DFT results

Task: estimate the DFT (LDA) result for a (010)-oriented slab of Mg1 Ni2 Zr1 (about 10 Å thick, orientation given in the ordered crystal's axes, with zinc in place of the outermost magnesium).
Answer: E_vac − EF 4.05 eV

Q: What does DFT (LDA) give for Nb1 Ni1(110) [P4/mmm] (13.4 Å thick film)?
A: The E_vac − EF is 4.35 eV.

Task: estimate the DFT-PBEsol result for C8 La1(10-10) [P6/mmm] (8.6 Å thick film).
Answer: E_vac − EF 1.85 eV

Q: What does r²SCAN+SOC give for Ca6 Ge1 Pd2(10-10) [P-62m] (20.1 Å thick film)?
A: The E_vac − EF is 2.74 eV.